First-principles data

Within DFT (PBEsol), the VIrGa(10$\bar{1}$0) surface (space group P$\bar{6}$2m) (slab thickness = 18.6 Å) is found to have a work function φ of 4.69 eV. Neutral antisite Ru on the Pt sublattice (next to 8 Al and 2 Cu) in RuPt$_{2}$CuAl$_{8}$ (space group P422) (24-atom supercell) was studied in HSEsol, where its density of states within about 0.4 eV of the Fermi energy equals 0.334 states/eV per atom. Mo substituting for Ge in MgGeP2 (space group I-42d) (1 in 10) was studied in hybrid DFT (HSE06) (remark: doubtful), where its theoretical largest gap near E$_{F}$ equals 0.997 eV. Experimentally, undoped MgGeP2 (sphalerite, F-43m) has a band gap of 2.0 eV. MnPt$_{6}$Zn$_{5}$ (space group Cmmm) was studied in MACE-MPA-0 (machine-learned potential) (remark: not the ground state), where its cell volume per atom equals 14.6 Å^3/atom.